Simulation summary

[r2SCAN] orthorhombic Gd4GeO8 (Pnma): dNN(Ge–O) = 1.76 Å, dNN(Gd–O) = 2.22 Å
[r2SCAN] rhombohedral AlCOSc (R-3m): dNN(Al–O) = 1.84 Å, dNN(Al–C) = 2.02 Å, dNN(Sc–O) = 2.13 Å, dNN(Sc–C) = 2.39 Å
[r2SCAN] triclinic BaP8 (P-1): nearest-neighbour P–P distance = 2.17 Å, dNN(Ba–P) = 3.26 Å
[r2SCAN+rVV10] monoclinic Ag2GeHgSe3Te (Cm): dNN(Ge–Se) = 2.36 Å, dNN(Ag–Se) = 2.59 Å, dNN(Ge–Te) = 2.61 Å, dNN(Hg–Se) = 2.72 Å
[r2SCAN] Ba3Ti2O6 (I4/mmm): dNN(Ti–O) = 1.92 Å, dNN(Ba–O) = 2.79 Å
[r2SCAN] hexagonal BaTiO3 (P63/mmc): dNN(Ti–O) = 1.95 Å, dNN(Ba–O) = 2.81 Å
[r2SCAN+rVV10] monoclinic BrInTe (P2_1/c): dNN(In–Br) = 2.55 Å, dNN(In–Te) = 2.79 Å
[r2SCAN] orthorhombic Cu2Lu2O5 (Pna2_1): dNN(Cu–O) = 1.92 Å, dNN(Lu–O) = 2.17 Å
[r2SCAN] γ-stannous fluoride: dNN(Sn–F) = 2.08 Å
[r2SCAN+rVV10] tetragonal AlInSrTe4 (P4/nbm): dNN(Al–Te) = 2.65 Å, dNN(In–Te) = 2.80 Å, dNN(Sr–Te) = 3.48 Å
[r2SCAN+U] monoclinic FMoO2 (Cm): dNN(Mo–O) = 1.79 Å, dNN(Mo–F) = 2.07 Å
[r2SCAN] monoclinic GaLiO8W2 (P2/c): dNN(W–O) = 1.73 Å, dNN(Ga–O) = 1.91 Å, dNN(Li–O) = 2.09 Å